Calculated properties

[DFT (PBE)] NbReS3Se, sheet (remark: doubtful): EA = 4.63 eV
[DFT (PBEsol)] PdPtS4, two-dimensional structure, -1.5% biaxial strain in its plane: EA = 5.08 eV
[DFT (PBE)] SnSe, two-dimensional structure, +1.5% biaxial strain in its plane: EA = 3.55 eV
[PBE+D3(BJ)] GaSe, two-dimensional structure: EA = 3.56 eV
[DFT (PBEsol)] W2S3Se, sheet (remark: doubtful): EA = 3.53 eV
[DFT-LDA] ScBi3Se3Te3, two-dimensional structure (remark: doubtful): EA = 5.39 eV
[DFT (PBE)] ordered In0.5Ga0.5S0.5Se0.5, two-dimensional structure, +4.8% uniaxial strain in its plane, at right angles to a shortest lattice vector, other dimensions held (remark: doubtful): EA = 5.00 eV
[rev-vdW-DF2] Cu2WS4, sheet: EA = 4.16 eV